Simulation summary

sinoite (Si2N2O), N_O-B_Si pair, charge +1, spin 1/2, about C1 symmetry, nucleus: O with 2 Si at 1.60 to 1.64 Å, 4.02 Å from the atom with the most spin; r2SCAN on HSE06 geometries; quadrupole coupling eQVzz/h of ¹⁷O -5.14 MHz; net spin on the atom (in its Voronoi cell) 0.007 electrons
monoclinic ZrO2, Si_Zr-N_O pair, net charge +2, oxygen site of coordination number 3, defect symmetry C1; DFT (r2SCAN); bond length N-O (at the defect) 1.371 Å; mean distance from Si to 3 O neighbours (for the defect's Si) 1.718 Å; net spin moment 1 μB